Calculations on gaseous FeI (name: iron monoiodide) with ωB97M-V//ωB97X-D3(BJ) yield a Fe 4s weight in the excess-electron MO of the relaxed anion of 62 %, a Fe 3d weight in the excess-electron MO of the relaxed anion of 31 % and a r.m.s. radius of the attached electron's orbital in the geometry-optimised anion of 1.9 Å.
With ωB97M-V//ωB97X-D3(BJ), we obtain for gaseous Fe(C6H6) (name: (benzene)iron) (remark: a ground state's spin is unsure; spin-contaminated) a Fe 4s weight in the excess-electron MO of the relaxed anion of 66 %, an excess-electron orbital weight outside the occupied free-atom shells (relaxed anion) of 31 % and a r.m.s. radius of the attached electron's orbital in the geometry-optimised anion of 2.8 Å.
With ωB97M-V//ωB97X-D3(BJ), we obtain for gaseous Fe(C4H6) (name: (butadiene)iron) (remark: a ground state's spin is unsure; spin-contaminated) a Fe 4s weight in the excess-electron MO of the relaxed anion of 44 %, a Fe 3d weight in the excess-electron MO of the relaxed anion of 34 %, an excess-electron orbital weight outside the occupied free-atom shells (relaxed anion) of 18 % and a r.m.s. radius of the attached electron's orbital in the geometry-optimised anion of 2.1 Å.